DFT results

orthorhombic ZrMnAl in Imma, No. 74, compare: structure by RPBE against the same structure relaxed again → DFT-RPBE total energy minus that of the lower structure reported for this attempt 19 meV atom⁻¹